Computed values

compound  system  method  bond length Ir-H [Å]  shortest bond length Ir-Ir [Å]  longest bond length Ir-Ir [Å]
Ir(111), with a quarter layer of O in fcc hollows (2×2)  surface Ir atom (bonded to H and 9 Ir; 1.2 Å below the adsorbate-free surface's top heavy atom; one of 3 alike) beside intact adsorbed Al(NMe2)3, coverage 0.98 per nm²  r²SCAN+rVV10  1.83  2.70  2.73